Q: What does rVV10 give for PtTi2S3Se3 in P3m1?
A: The volume is 21.2 Å³ per atom.

Task: estimate the SevenNet-l3i5 (machine-learned potential) result for Ca2Au2PSb in P3m1 (at 2 GPa).
Answer: volume 22.7 Å³ per atom

Task: estimate the SevenNet-0 (machine-learned potential) result for CdCuOS in P4/nmm (+0.75% (100) biaxial strain).
Answer: volume 16.0 Å³ per atom

Q: What does PET-OMat-S+D3(BJ) (machine-learned potential) give for K2HgBrCl3 in Cm?
A: The volume is 29.3 Å³ per atom.

Q: What does PET-OMat-S (machine-learned potential) give for Zr2NbNi2 in Immm?
A: The volume is 17.5 Å³ per atom.

Q: What does DFT (PBEsol) give for CsRb2InBr4 in P2/m (+1.2% [010] uniaxial strain)?
A: The volume is 40.3 Å³ per atom.

Q: What does rev-vdW-DF2 give for Ni3Zn3Ge in R-3m?
A: The volume is 13.3 Å³ per atom.

Task: estimate the DFT (PBEsol) result for Au4AgSn3 in Pmm2.
Answer: volume 21.7 Å³ per atom